r²SCAN predicts that the (001) surface of KLiO in Cmce (thickness t = 12.8 Å) has an electron affinity of 1.78 eV.